Heusler Ni2LiGe, Cu-for-Ni substitution (Cu_Ni), 1 in 16; r2SCAN-L; electronic DOS in a window of about ±0.4 eV centered on the Fermi energy: 0.572 states/eV per atom
trigonal Bi3Ca9N2 in P-3m1, #164, neutral vacancy on the Ca sublattice (V_Ca) (13-fold site), 28-atom cell; HSE06; electronic DOS in a window of about ±0.4 eV centered on the Fermi energy: 0.079 states/eV per atom
tetragonal ZnLaCa in I4mm, #107, (100) surface plane, 7.2 Å film; WC; electronic DOS in a window of about ±0.2 eV centered on the Fermi energy: 1.142 states/eV per atom
tetragonal Rh12PtCo2 in I4/m, #87; HSE06; theoretical band gap: 0.00 eV
tetragonal Zn4Ru in I4/m, #87; MACE-MPA-0 (machine-learned potential); ΔH_f: -0.05 eV per atom
trigonal ZnCd2S2Se in P3m1, #156; PBEsol; theoretical largest eigenvalue gap in the neighborhood of the Fermi level: 0.566 eV; theoretical electronic gap between occupied and empty levels: 0.566 eV
trigonal CuRh3Ti2 in P-3m1, #164, (10-10) surface plane, 11.1 Å film; HISS; theoretical band gap: 0.00 eV
hexagonal AlCu3Ti2 in P63/mmc, #194, neutral antisite Al on the Ti sublattice (Al_Ti), 36-atom cell; PBEsol; electronic DOS in a window of about ±0.4 eV centered on the Fermi energy: 0.857 states/eV per atom; electron spin polarization in an energy window around E_F: 16.01 %; total magnetization of the cell: 12.67 μB; max. atomic spin moment m_s: 0.975 μB